r2SCAN molecular dynamics gives one impact of a neutral 50 eV Ar atom on bare Si(100), with buckled dimers (p(2×2)) (incident along the normal, aimed at a point 0.1 Å from the highest Si atom, on a line that passes 0.10 Å from Si at the top and 1.82 Å from Si 1.4 Å below the top, slab at 0 K, at the moment of the greatest force on the projectile) (remark: one trajectory, not a mean) a force on the projectile of 80.7 eV/Å, a distance from the projectile to the nearest Si atom of 1.35 Å, a depth of the projectile (below the host's highest atom, negative above it) of -1.08 Å and a kinetic energy of the projectile of 16.67 eV.
r2SCAN molecular dynamics predicts that one impact of a neutral 14 eV Ar atom on graphite (0001) substrate (configuration of maximum force on the projectile, approach at 45° from perpendicular, extrapolated incoming path passing two first-layer C atoms at 1.42 and 0.43 Å, target temperature 0 K) (remark: one trajectory, not a mean) has a force on the projectile of 11.4 eV/Å, a distance from the projectile to the nearest C atom of 2.10 Å, a depth of the projectile (below the host's highest atom, negative above it) of -1.76 Å and a kinetic energy of the projectile of 8.26 eV.
r2SCAN molecular dynamics predicts that one impact of a neutral 4 eV Xe atom on bare Pt(111) surface (configuration of maximum force on the projectile, approach at 45° from perpendicular, extrapolated incoming path passing two first-layer Pt atoms at 0.70 and 1.57 Å, target temperature 0 K) (remark: one trajectory, not a mean) has a force on the projectile of 5.9 eV/Å, a distance from the projectile to the nearest Pt atom of 2.34 Å, a depth of the projectile (below the host's highest atom, negative above it) of -1.94 Å and a kinetic energy of the projectile of 1.60 eV.
r2SCAN molecular dynamics predicts that one impact of a neutral 15 eV He atom on bare W(100) surface (incident along the normal, on a line that passes 1.86 Å from W at the top and 1.99 Å from W at the top, slab at 0 K, at the moment of the greatest force on the projectile) (remark: one trajectory, not a mean) has a force on the projectile of 45.6 eV/Å, a distance from the projectile to the nearest W atom of 1.15 Å, a depth of the projectile (below the host's highest atom, negative above it) of 1.22 Å and a kinetic energy of the projectile of 0.26 eV.
r2SCAN molecular dynamics predicts that one impact of a neutral 50 eV Ar atom on clean monoclinic HfO2(-111) surface (incident along the normal, on a line that passes 0.83 Å from O 1.0 Å below the top and 1.46 Å from Hf 1.5 Å below the top, slab at 0 K, at the moment of the greatest force on the projectile) (remark: one trajectory, not a mean) has a force on the projectile of 51.8 eV/Å, a distance from the projectile to the nearest Hf atom of 1.64 Å, a depth of the projectile (below the host's highest atom, negative above it) of 0.69 Å and a kinetic energy of the projectile of 11.99 eV.
r2SCAN molecular dynamics predicts that one impact of a neutral 25 eV Ar atom on amorphous SiO2 with 4.1 Si-CH3 per nm² (incident along the normal, aimed at a point 0.1 Å from the highest Si atom, on a line that passes 1.28 Å from H 1.7 Å above the top and 1.40 Å from C 0.8 Å above the top, slab at 0 K, at the moment of the greatest force on the projectile) (remark: one trajectory, not a mean; a learned potential made the glass) has a force on the projectile of 32.2 eV/Å, a distance from the projectile to the nearest Si atom of 1.62 Å and a depth of the projectile (below the host's highest atom, negative above it) of -0.98 Å.
r2SCAN molecular dynamics predicts that one impact of a neutral 25 eV Ar atom on bare Si0.5Ge0.5(100)-p(2×2) with asymmetric dimers (incident along the normal, aimed at a point 0.1 Å from the highest Si atom, on a line that passes 0.10 Å from Si 0.9 Å below the top and 1.97 Å from Ge 3.1 Å below the top, slab at 0 K, at the moment of the greatest force on the projectile) (remark: one trajectory, not a mean) has a force on the projectile of 42.2 eV/Å, a distance from the projectile to the nearest Si atom of 1.51 Å, a depth of the projectile (below the host's highest atom, negative above it) of -0.35 Å and a kinetic energy of the projectile of 6.28 eV.
r2SCAN molecular dynamics gives one impact of a neutral 15 eV Ar atom on bare Mo(110) surface (θi = 0° from the normal, aim point 0.1 Å off the topmost Mo, impact parameter b = 0.10 Å (top Mo) and 1.47 Å (Mo, 2.1 Å deep), T_slab = 0 K, at peak projectile force F_max) (remark: one trajectory, not a mean) a force on the projectile of 42.1 eV/Å, a distance from the projectile to the nearest Mo atom of 1.65 Å, a depth of the projectile (below the host's highest atom, negative above it) of -1.57 Å and a kinetic energy of the projectile of 1.25 eV.